Calculated properties

AgMn(IO3)3 [P-1, #2] by r2SCAN+rVV10 shifted to the HSE06 gap -> n(589 nm, E nearly ⊥ ac) 2.09, principal index of refraction at λ = 589 nm with vibration direction 28° from c 2.19, refractive index at 589 nm in a direction 28° from the a axis 2.20
TlSbSe2 [P21/m] by r2SCAN+rVV10 shifted to the HSE06 gap -> principal refractive index at 589 nm (axis nearly normal to the ab plane) 4.19, refractive index at 589 nm in a direction 6° from the a axis 5.23, index of refraction along b at a wavelength of 589 nm 5.62
MnSb2O6 [P321, #150] by r2SCAN+U shifted to the HSE06 gap -> index of refraction at 589 nm for light polarized perpendicular to the c-axis 2.04, refractive index for 589 nm light polarised parallel to the c-axis 2.00
K3LiSe2 [Ibam] by r2SCAN+rVV10 shifted to the HSE06 gap -> na(589 nm) 2.04, index of refraction along b at a wavelength of 589 nm 2.00, refractive index for 589 nm light polarised parallel to the c-axis 1.99
Ca4SbI5 [C2/m, #12] by r2SCAN+rVV10 shifted to the HSE06 gap -> principal index of refraction at λ = 589 nm with vibration direction 35° from c 2.27, refractive index at 589 nm in a direction 21° from the a axis 2.29, index of refraction along b at a wavelength of 589 nm 2.43
CaTm2S4 [Pnma, #62] by r2SCAN shifted to the HSE06 gap -> na(589 nm) 2.49, index of refraction along b at a wavelength of 589 nm 2.52, refractive index for 589 nm light polarised parallel to the c-axis 2.42
Li2PuSe3 [C2/m, #12] by r2SCAN shifted to the HSE06 gap -> refractive index at 589 nm in a direction 12° from the a axis 2.84, principal index of refraction at λ = 589 nm with vibration direction 32° from c 2.90, index of refraction along b at a wavelength of 589 nm 3.09
Na3Cr3SnSe8 [R-3m] by r2SCAN shifted to the HSE06 gap -> index of refraction at 589 nm for light polarized perpendicular to the c-axis 3.59, refractive index for 589 nm light polarised parallel to the c-axis 3.06
C10H16N2O4 [P21, #4] by r2SCAN+rVV10 shifted to the HSE06 gap -> index of refraction along b at a wavelength of 589 nm 1.62, principal index of refraction at λ = 589 nm with vibration direction 18° from c 1.67, refractive index at 589 nm in a direction 24° from the a axis 1.73
K2SnF6 [P42/mnm] by r2SCAN shifted to the HSE06 gap -> index of refraction at 589 nm for light polarized perpendicular to the c-axis 1.36, refractive index for 589 nm light polarised parallel to the c-axis 1.37
Na2CuP2O7 [P21/c, #14] by r2SCAN shifted to the HSE06 gap -> refractive index along c* at a wavelength of 589 nm 1.56, index of refraction along b at a wavelength of 589 nm 1.57, na(589 nm) 1.65
ZnInGaTe4 [I-4, #82] by r2SCAN+rVV10 shifted to the HSE06 gap -> index of refraction at 589 nm for light polarized perpendicular to the c-axis 3.60, refractive index for 589 nm light polarised parallel to the c-axis 3.47
KNaSe [Pnma, #62] by r2SCAN+rVV10 shifted to the HSE06 gap -> na(589 nm) 2.03, index of refraction along b at a wavelength of 589 nm 2.03, refractive index for 589 nm light polarised parallel to the c-axis 2.05
Fe3Se4 [I41, #80] by r2SCAN shifted to the HSE06 gap -> index of refraction at 589 nm for light polarized perpendicular to the c-axis 2.83, refractive index for 589 nm light polarised parallel to the c-axis 3.28
GeAsP [P1, #1] by r2SCAN+rVV10 shifted to the HSE06 gap -> principal index of refraction at λ = 589 nm with vibration direction 23° from c 4.25, refractive index at 589 nm in a direction 34° from the b axis 4.70, refractive index at 589 nm in a direction 36° from the a axis 4.89
ScSbTe [Pnma] by r2SCAN+rVV10 shifted to the HSE06 gap -> na(589 nm) 5.00, index of refraction along b at a wavelength of 589 nm 5.05, refractive index for 589 nm light polarised parallel to the c-axis 4.99
Mg(OH)Cl [P63mc, #186] by r2SCAN+rVV10 shifted to the HSE06 gap -> index of refraction at 589 nm for light polarized perpendicular to the c-axis 1.70, refractive index for 589 nm light polarised parallel to the c-axis 1.72
PdNpI6 [C2/m, #12] by r2SCAN+rVV10 shifted to the HSE06 gap -> refractive index at 589 nm nearly normal to the bc plane 2.85, refractive index at 589 nm in a direction 7° from the b axis 3.06, principal index of refraction at λ = 589 nm with vibration direction 9° from c 3.08
CsRb2Np3S8 [R3m] by r2SCAN+rVV10 shifted to the HSE06 gap -> index of refraction at 589 nm for light polarized perpendicular to the c-axis 2.59, refractive index for 589 nm light polarised parallel to the c-axis 2.25
Cs2RbLaBr6 [P21/c, #14] by r2SCAN+rVV10 shifted to the HSE06 gap -> refractive index at 589 nm in a direction 20° from the a axis 1.69, principal index of refraction at λ = 589 nm with vibration direction 53° from c 1.69, index of refraction along b at a wavelength of 589 nm 1.70
LiMn2GeO6 [P1, #1] by r2SCAN+U shifted to the HSE06 gap -> n(589 nm, E nearly ⊥ ac) 2.36, principal index of refraction at λ = 589 nm with vibration direction 19° from c 2.52, refractive index at 589 nm in a direction 19° from the a axis 2.58
LaCr2AmO6 [Pmc21, #26] by r2SCAN+U shifted to the HSE06 gap -> na(589 nm) 2.20, index of refraction along b at a wavelength of 589 nm 2.24, refractive index for 589 nm light polarised parallel to the c-axis 2.24
RbRa2AtO6 [R-3, #148] by r2SCAN shifted to the HSE06 gap -> index of refraction at 589 nm for light polarized perpendicular to the c-axis 1.94, refractive index for 589 nm light polarised parallel to the c-axis 1.93
C14H12Br2HgN2O4 [C2/c, #15] by r2SCAN+rVV10 shifted to the HSE06 gap -> refractive index at 589 nm in a direction 24° from the a axis 1.73, index of refraction along b at a wavelength of 589 nm 1.76, principal index of refraction at λ = 589 nm with vibration direction 39° from c 2.02